In the lab, CsH (Fm-3m) shows a band gap of 4.4 eV (at zero pressure). QSGW with the vertex gives cesium hydride (CsH) in Pm-3m an E_g (QSGW with vertex corrections) of 5.02 eV and a minimum direct band gap from QSGW with vertex corrections of 5.02 eV.

As measured, ZnO (P63mc) has a band gap of 3.4 eV (0 K). DD-RSH-CAM with spin-orbit coupling gives wurtzite zinc oxide a computed band-gap energy of 3.9 eV.